DFT results

Compound; Space group; Theory; Average Bader volume per Mg atom [Å³]; Average Bader volume per H atom [Å³]; Average Bader volume per C atom [Å³]; Average Bader volume per O atom [Å³]
MgH4C4O6; C2/c; r2SCAN; 4.6; 4.2; 5.6; 16.0